DFT results

Li₃TbBi₂ (P-3m1, no. 164) by r²SCAN -> elastic modulus c11 92.0 GPa, elastic modulus c12 17.2 GPa, elastic modulus c13 19.0 GPa, elastic modulus c33 82.6 GPa, elastic modulus c44 33.2 GPa, elastic modulus c14 -15.0 GPa
C-type InP₃O₉ (Cc, no. 9) by r²SCAN -> elastic modulus c44 36.2 GPa, elastic modulus c55 38.1 GPa, elastic modulus c66 49.2 GPa, elastic modulus c15 -14.8 GPa, elastic modulus c25 1.6 GPa, elastic modulus c35 2.1 GPa
BaAg2Te2 (P-1) by r²SCAN+rVV10 -> elastic modulus c24 -1.0 GPa, elastic modulus c25 7.9 GPa, elastic modulus c26 5.8 GPa, elastic modulus c34 3.9 GPa, elastic modulus c35 -7.1 GPa, elastic modulus c36 -2.1 GPa
Cu₅Zn (P-62m, no. 189) by r²SCAN -> elastic modulus c11 235 GPa, elastic modulus c12 133 GPa, elastic modulus c13 93.1 GPa, elastic modulus c33 275 GPa, elastic modulus c44 40.9 GPa
BaMnGe₂S₆ (C2/c, no. 15) by r²SCAN -> elastic modulus c46 2.5 GPa
C₁₆H₂₀NiO₁₀ (P-1, no. 2) by r²SCAN+rVV10 -> elastic modulus c45 -1.9 GPa, elastic modulus c46 -0.8 GPa, elastic modulus c56 -1.8 GPa
ScPdSi (Pnma, no. 62) by r²SCAN -> elastic modulus c11 215 GPa, elastic modulus c12 73.1 GPa, elastic modulus c13 86.3 GPa, elastic modulus c22 175 GPa, elastic modulus c23 154 GPa, elastic modulus c33 224 GPa
C₃H₁₂NNaO₈P₂ (P-1, no. 2) by r²SCAN+rVV10 -> elastic modulus c44 15.1 GPa, elastic modulus c55 12.7 GPa, elastic modulus c66 17.2 GPa, elastic modulus c14 1.7 GPa, elastic modulus c15 2.3 GPa, elastic modulus c16 -0.2 GPa
PdSe₆Br₂ (P-1, no. 2) by r²SCAN+rVV10 -> elastic modulus c45 -1.8 GPa, elastic modulus c46 -4.6 GPa, elastic modulus c56 5.4 GPa
CaRh₂ (Fd-3m, no. 227) by r²SCAN -> elastic modulus c11 190 GPa, elastic modulus c12 111 GPa, elastic modulus c44 60.5 GPa
MnNiRuGe (F-43m, no. 216) by r²SCAN -> elastic modulus c11 270 GPa, elastic modulus c12 170 GPa, elastic modulus c44 107 GPa
Na₄Ge₂Se₅ (P-1, no. 2) by r²SCAN+rVV10 -> elastic modulus c45 3.4 GPa, elastic modulus c46 2.6 GPa, elastic modulus c56 -0.9 GPa